Simulation summary

A (110) slab of CoN (cobalt mononitride) (No. 216) (t_film = 9.0 Å) was studied in DFT (PBE), where its surface energy σ equals 1.13 J/m^2. Within DFT (PBEsol), the (001) C49 titanium disilicide surface (No. 63) (t_film = 9.0 Å) (remark: doubtful: it includes the strain energy of another functional's geometry) is found to have a surface energy σ of 1.87 J/m^2. Within rev-vdW-DF2, ZrSSe (No. 156) is found to have a conduction-band effective mass of 0.51 m_e. Within DFT (PBEsol), a (100) slab of NbO2 (niobium dioxide) (No. 12) (t_film = 18.4 Å) is found to have a N(E) within ~0.2 eV of E_F of 0.336 states/eV per atom. the (001) Bi4Ni3 surface (No. 12) (t_film = 11.1 Å) was studied in DFT (PBE), where its workfunction equals 4.06 eV. Within DFT-LDA, the (11-20) surface of wurtzite GaSb (P63mc) (12.8 Å film) is found to have an electron affinity (EA) of 4.15 eV. Experimentally, GaSb (cubic, F-43m) has an electron affinity of 4.06 eV (300 K). A neutral Sn vacancy in Mg2SnSiN4 (I-4) (32-atom cell) was studied in revTPSS, where its theoretical gap between the highest occupied and lowest unoccupied levels equals 0.535 eV. A two-dimensional (2D) nanosheet of In2TeSe (No. 186) (2 layers thick) was studied in r2SCAN+D3(BJ), where its cleaving energy equals 0.25 J/m^2. A neutral indium antisite on the aluminum site (In_Al) in AlInMgO4 (No. 160) (28-site supercell) was studied in revPBE, where its theoretical width of the largest electronic gap close to E_F equals 2.407 eV and its theoretical gap between the highest occupied and lowest unoccupied levels equals 2.407 eV. Within PET-OMat-S (machine-learned potential), the (001) scheelite-type zirconium germanate surface (t_film = 5.3 Å) is found to have a surface energy σ of 0.82 J/m^2. A neutral iridium antisite on the hafnium site (Ir_Hf) (10-fold site) in Sn2AgIrHf2 (No. 160) (24-site supercell) was studied in DFT-LDA, where its average outward breathing displacement of the defect's nearest neighbours equals -0.013 Å and its maximum change in position of a host atom equals 0.065 Å. Ti2CO (No. 166) was studied in DFT (PBEsol) (remark: without LO-TO splitting), where its highest-frequency Γ mode without LO–TO splitting equals 699 cm^-1. Arsenic-site germanium (Ge_As) in NbAsO5 (niobium oxide arsenate) (No. 129) (1 out of 4) was studied in DFT (PBEsol), where its substitution energy E_sub equals 0.40 eV. Within DFT-LDA, SnInAu (No. 38) (remark: doubtful: it includes the strain energy of another functional's geometry) is found to have an E_f of -0.23 eV atom⁻¹. The (110) surface of rock-salt RbH (Fm-3m) (12.6 Å film) was studied in PBE+D4, where its electron affinity (EA) equals 0.75 eV. A neutral tantalum antisite on the aluminum site (Ta_Al) (site 1 of 6) in Al12NbTaTi2 (No. 47) (32-atom simulation cell, with respect to the elemental phases) was studied in DFT (PBEsol), where its defect formation enthalpy ΔH_f equals 0.87 eV.